Calculated properties

cubic Ni5Cr [F-43m] | DFT (PBEsol) (remark: not the ground state) | elastic constant C44: 111.1 GPa | maximum atom-resolved spin moment: 1.994 Bohr magnetons | Poisson's ratio νH in the Hill approximation: 0.285 | speed of sound (longitudinal, polycrystalline): 6.090 km/s | S-wave velocity of the polycrystalline material: 3.342 km/s | θD from elastic constants: 498.9 K
trigonal CoSrO6Cl [P312] | PBEsol+U | lowest zone-center optical phonon frequency (negative if imaginary): 130.1 cm-1
rhombohedral AuLiH2 [R-3m], +1.5% [0001] uniaxial strain | WC | average volume per atom: 10.4 Å3/atom
trigonal Al3Ga2BiAs6 [P3m1] | DFT (PBEsol) (remark: doubtful: the gap is so narrow that the bands may be crossed or inverted) | theoretical energy gap: 0.09 eV
Rh2In3 [P-3m1], -1.6% uniaxial strain along [0001] | DFT-LDA | N(E) within ~0.2 eV of EF: 0.636 states/eV per atom | energy difference ΔE with respect to the unstrained lattice: 3.345 meV atom⁻¹ | uniaxial stress σ (positive in tension): -3.743 GPa
orthorhombic InZn2PdBa [Imm2], 2 GPa | BEEF-vdW | theoretical energy gap: 0.00 eV
Cu2ZrP2 [P-3m1] | r2SCAN meta-GGA | a-axis lattice constant: 3.801 Å | c: 6.157 Å | density: 6.042 g/cc | mean distance to the closest neighbouring atom: 2.373 Å
cubic GaZnMg [F-43m] | PET-OMAD-S (machine-learned potential) | formation enthalpy: -0.05 eV per atom
rhombohedral SnCuAsSb [R3m] | r2SCAN meta-GGA | N(E) within ~0.2 eV of EF: 0.451 states/eV per atom | average band velocity magnitude at EF: 5.410 10⁵ m/s
cubic InNi4Ge3 [Im-3m] | PET-OMat-S (machine-learned potential) | formation enthalpy: -0.04 eV per atom
monoclinic HgSbP [Cm] | HSE12s | N(E) within ~0.2 eV of EF: 0.062 states/eV per atom
orthorhombic Al2La2Y [Cmmm] | vdW-DF-C09 | N(E) within ~0.2 eV of EF: 1.484 states/eV per atom
cubic PdIrYLa [F-43m] | PET-OMat-S (machine-learned potential) (remark: without LO-TO splitting) | top zone-centre optical mode: 148 cm-1
NaIF6 [R-3] | r2SCAN0+SOC | theoretical energy gap: 6.04 eV
cubic Al2Ni [Fm-3m] | EAM (force field) | average volume per atom: 17.0 Å3/atom
tetragonal Bi2ZnCuY2O2 [P-4m2] | r2SCAN meta-GGA | lowest zone-center optical phonon frequency (negative if imaginary): 50.40 cm-1